DFT results

Formula & Theory & Result \\
\hline
Ge0.875Sn0.125/Si0.78125Ge0.21875 on Si0.5Ge0.5(001) & HSE06+SOC & electron barrier from the first layer into the second -0.363 eV; hole barrier from the first layer into the second 0.939 eV; calculated second layer's gap 0.870 eV \\
junction between InAlSb (In fraction 0.5) and AlSb on a (001) In$_{0.5}$Al$_{0.5}$Sb substrate & HSE06+SOC & electron barrier from the first layer into the second 0.0682 eV; hole barrier from the first layer into the second 0.108 eV; calculated first layer's gap 1.01 eV; calculated second layer's gap 1.18 eV \\
junction between GaN and InGaN (In fraction 0.1875) on a (10−10) GaN substrate & HSE06+SOC & electron barrier from the first layer into the second -0.484 eV; calculated first layer's gap 3.22 eV; calculated second layer's gap 2.48 eV \\
β-Al0.25Ga1.75O3/β-Al0.5In0.25Ga1.25O3 on β-Al0.5In0.25Ga1.25O3(010) & a dielectric-dependent hybrid+SOC & electron barrier from the first layer into the second 0.00858 eV; calculated first layer's gap 5.19 eV; calculated second layer's gap 5.13 eV \\